Formula	Space group	System	Method	Remark	Result
HI adsorbed on the Mo(110) surface with 2.3 preadsorbed EtCp ligands per nm²	-	1.75 nm² cell	r2SCAN+rVV10//rev-vdW-DF2	the same calculation in rev-vdW-DF2 missed its lab check on clean surfaces; an adsorbed state may be short-lived; only a state on top of the layer, and a chemisorbed one may have been missed	adsorption energy (negative if bound) -0.32 eV
α-Al2O3	R-3c	C on Al's site next to Cl on O's site, charge +1, spin 1/2, about C1 symmetry, nucleus: Al with 6 O at 1.81 to 2.04 Å, 3.03 Å from the atom with the most spin	PBEsol on HSE06 geometries	-	quadrupole coupling eQVzz/h of ²⁷Al 3.58 MHz; net spin on the atom (in its Voronoi cell) 0.009 electrons
Aurivillius-phase strontium bismuth tantalum oxide	Cmc2_1, no. 36	carbon substituting for oxygen, on the 8b site with 1 Ta neighbours at a mean 1.89 Å	hybrid DFT (HSE06)	a lower state may be missing	highest stable charge 6 e; lowest stable charge -2 e
dissociation of adsorbed Al(CH3)3 into adsorbed Al(CH3)2 and CH3 on the Al/Ni-terminated NiAl(110) surface already bearing 5.3 CH3 per nm²	-	0.94 nm² cell	harmonic transition-state theory on rev-vdW-DF2	this method missed its lab check on clean surfaces' barriers; the saddle has no imaginary mode on a rigid slab	log10 of the backward rate constant in s⁻¹ (300 °C, per site at unit coverages) 8.4
2H-MoTe2 (P63/mmc) with Nb on 2% of the Mo sites (2.6×10²⁰ cm⁻³)	-	bulk layered crystal, periodic array of neutral dopants, at the undoped r2SCAN+rVV10 lattice, no spin-orbit coupling	TASK on r2SCAN+rVV10 geometries	the same calculation in HSE06 missed its lab check	theoretical change in the band gap (undoped host with as many holes in jellium) 0.002 eV
amorphous SiO2 with 4.1 OH groups/nm²	-	F atom (in a molecule with no bond to the surface; bonded to C; F-C 1.36 Å; one of 2 alike) of intact adsorbed hexafluorobutadiene, coverage 0.69 per nm²	PBEsol ΔSCF on r2SCAN+rVV10 geometries	not checked against measurements; one small patch, and a learned potential made the glass; the surface is metastable, as it has a lower form	core-level F 1s binding-energy shift (relative to F bonded to C in gaseous C4F6, F-C 1.35 Å) -0.73 eV
a single Co adatom on two layers of pseudomorphic Rh on Cu(111)	-	-	DFT (PBEsol)	the same calculation in r2SCAN+rVV10 missed its lab check on metal adatoms; probably depends on the cell's size; the added element's arrangement is assumed	adsorption energy from the free atom (negative if bound) -5.050 eV
amorphous indium gallium zinc oxide with an atomic ratio of In:Ga:Zn = 3:1:2	-	Zn atom (bonded to 4 O; 2.51 Å from the defect) at interstitial H (charge +1; as a hydroxyl; nearest metals Zn at 2.5 Å, In at 2.5 Å, In at 2.8 Å, In at 2.9 Å and Ga at 2.9 Å)	HSE06 on r2SCAN geometries	such values missed their lab check; a learned potential made the glass	quadrupole coupling C_Q of ⁶⁷Zn 31.7 MHz
fluorinated monoclinic HfO2(-111), with 18.3 F per nm²	-	C atom (bonded to 3 H and C; 1.9 Å above the adsorbate-free surface's top heavy atom) of intact adsorbed ZnEt2, coverage 0.76 per nm²	HSE06 ΔSCF on r2SCAN+rVV10 geometries	its lab check passed, but had no case like this; the surface is metastable, as it has a lower form; a bond of the surface opens	core-level C 1s binding energy (from the vacuum level of the adsorbate-free surface, calibrated to one measured line) 289.84 eV
Langmuir–Hinshelwood step cyclo[C(CH2CH3)CH(O)CHCHCH](a) + O(a) → cyclo[C(CHCH3)CH(O)CHCHCH](a) + OH(a) over Rh(100)	-	-	rev-vdW-DF2	not checked against measurements	reaction energy (each species adsorbed separately) -0.16 eV
reaction of [Fe(C4H4O6)(H2O)3] with H2O in water to give [Fe(C4H4O6)(OH)(H2O)3]⁻ and H⁺	-	ligand, in any protonation state: L-tartrate	r2SCAN-D4/SMD//B3LYP-D4 with no outer waters and a literature proton hydration energy	the same calculation in ωB97M-V/SMD missed its lab check; the method's mean absolute error on like measurements is 4.0 log units	pKa at 25 °C 10.4
interstitial Si near the interface of HfO2/SiO2 on Si(001)	-	2.5 Å into the amorphous HfO2 from interface 2, the first interface of SiO2 with HfO2, bonded to 1 Hf + 3 O at charge +2, bonded to 1 Hf + 3 O at charge 0	HISS	one site in one model; shallow levels aren't counted; includes a wider rearrangement of the stack	stable charge across the gap of Si 2 e
Ti migration along the Σ5 (210)[001] symmetric tilt grain boundary in fcc Ir	-	-	DFT (PBEsol)	the same calculation in r2SCAN missed its lab check	segregation energy from its most stable site in bulk Ir (negative if bound) -0.12 eV
non-crystalline Ga-Zn oxide of metal composition Ga:Zn = 5:1	-	O atom (bonded to 2 Ga and 1 Zn at 1.82 to 1.91 Å), defect-free, quenched sample 5	DFT (r2SCAN)	such values missed their lab check; a learned potential made the glass	quadrupole coupling C_Q of ¹⁷O 5.39 MHz; field-gradient asymmetry η 0.17
reaction of H2O2 with In(OH)2(H2O)–OIn(OH)2(H2O) (model compound for In2O3) in water that cleaves the In–O linkage but not the reagent's O–O bond	-	3 further explicit waters, etchant at 1 mol/L, a path on which the metal first binds the new group	ωB97M-V/SMD//B3LYP-D4	this method missed its lab check; the metal has fewer neighbors than in many solids, so may react far more easily than its film; the metal may hold too few waters; ωB97M-V's barriers on metals are below measured ones; forms with a further bridge, which can be much lower, were left out	gas-phase electronic part of the Gibbs energy barrier at 25 °C 28.0 kJ/mol; continuum solvation part of the Gibbs energy barrier at 25 °C 2.4 kJ/mol; zero-point part of the Gibbs energy barrier at 25 °C 3.6 kJ/mol; thermal enthalpy part of the Gibbs energy barrier at 25 °C -3.7 kJ/mol; entropic (-TΔS) part of the Gibbs energy barrier at 25 °C 8.1 kJ/mol
Si-terminated ZrSi2(021) with one Zr atom 4.3 Å below the surface replaced by In	-	axes c < a < b	RPBE on rescaled rev-vdW-DF2 geometries	the same calculation in rev-vdW-DF2 missed its lab check on pure metals	substitution energy (In taken from gaseous InH3 minus 3/2 H2, Zr returned to solid Zr) 3.21 eV
anatase TiO2 (I41/amd) containing 4.6×10²⁰ cm⁻³ substitutional F on O sites (0.781% site fraction)	-	periodic array of neutral dopants, at the undoped r2SCAN lattice	DFT (r2SCAN)	the same calculation in HSE06 missed its lab check	change from spin-orbit coupling in the optical effective mass (undoped host with as many electrons in rigid bands) 0.0 %
reaction TiCpCl3(g) + SiCl4(g) + 4 H2(g) → TiSi(s) + CpH(g) + 7 HCl(g)	-	-	ωB97M(2) with measured sublimation enthalpies and rev-vdW-DF2's formation energy of the solid	the same calculation in ωB97M-V missed its lab check	reaction enthalpy at 298 K 5.88 eV
aqueous cleavage of the Si-N bond of SiCl(OH)2-NHSiH3 (a cluster model of nitride with leftover Cl) by HF with H3PO4	-	3 further explicit waters, etchant at 1 mol/L, its parts already together, associative path	ωB97M-V/SMD//B3LYP-D4	this method missed its lab check	electronic energy of the third intermediate relative to the separated reactants (adduct) -95.2 kJ/mol; electronic energy of the fourth transition state relative to the separated reactants (Si-O breaks) -56.7 kJ/mol; electronic energy of the fourth intermediate relative to the separated reactants (adduct) -93.8 kJ/mol; electronic energy of the fifth transition state relative to the separated reactants (Si-N breaks) -58.2 kJ/mol; electronic energy of the product complex relative to the separated reactants -108.7 kJ/mol
PF2* → PF* + F* on Al/Ru-terminated RuAl(110)	-	-	harmonic transition-state theory on rev-vdW-DF2	this method missed its lab check on barriers	log10 of the forward rate constant in s⁻¹ (200 °C) 10.1; log10 of the forward rate constant in s⁻¹ (300 °C) 10.6; log10 of the forward rate constant in s⁻¹ (400 °C) 10.9; log10 of the backward rate constant in s⁻¹ (300 °C, per site at unit coverages) 8.2
Ga2O3 (amorphous)	-	Ga atom (bonded to 4 O; 2.88 Å from the defect) at interstitial H (charge -1; as a hydroxyl; nearest metals Ga at 2.4 Å, Ga at 2.4 Å, Ga at 2.9 Å, Ga at 3.3 Å and Ga at 3.4 Å)	DFT (r2SCAN)	such values missed their lab check; a learned potential made the glass; metals trap two of the electrons; includes a lasting rearrangement of the glass	quadrupole coupling C_Q of ⁷¹Ga 13.8 MHz; field-gradient asymmetry η 0.59
gallium mononitride	-	arsenic-iron pair (As_N–Fe_Ga), charge 0, spin 5/2, about C3v symmetry, nucleus: N with 3 Ga at 1.94 Å and 1 Fe at 1.95 Å, 1.95 Å from the atom with the most spin, mean of 3 alike	hybrid DFT (HSE06)	-	net p spin on the atom (in its PAW sphere) 0.098 electrons
Si vacancy with 4 N in place of 4 C beside it near the interface of nitrided SiO2 on the polar faces of 4H-SiC	-	3.2 Å into the 4H-SiC from interface 1, the Si face, (0001), of 4H-SiC against nitrided SiO2	hybrid DFT (HSE06)	one site in one model; the defect moves or rebonds away from this site; its rebonding leaves an atom further out short of a bond; not checked against measurements	passivation reaction energy (negative if exothermic) exchanging atoms with N2 molecules and graphite (Fermi level at mid-gap of 4H-SiC) -11.90 eV
Si on Hf's site near the interface of monoclinic HfO2(001) on amorphous SiO2	-	0.4 Å into the monoclinic HfO2 from interface 2, at a site bonded to 7 O	hybrid DFT (HSE06)	one site in one model; a metastable level; includes a wider rearrangement of the stack; this method missed its lab check; includes rebonding	vertical level above valence band of monoclinic HfO2 (charge +1 to 0) 2.56 eV; relaxation energy after the vertical transition (charge +1 to 0) 1.58 eV; mass-weighted displacement ΔQ between the charge states (+1/0) 9.6 amu^½ Å